We ran r2SCAN ΔSCF on an In atom (with a share of the trapped electrons; neighbours O at 2.11, 2.15, 2.20 and 2.24 Å; nearest metal Ga at 2.88 Å; 1.74 Å from the defect) at an O vacancy (charge 0; the missing O was bonded to 2 In and 1 Ga; nearest metals Ga at 1.4 Å, In at 1.7 Å, In at 2.3 Å, Ga at 3.3 Å and Zn at 3.8 Å) in amorphous InGaZnO4 of low density (4.75 g/cm³) (remark: not checked against measurements; a learned potential made the glass) and found that its ΔBE(In 3d) relative to the In mean in the defect-free film is -0.32 eV.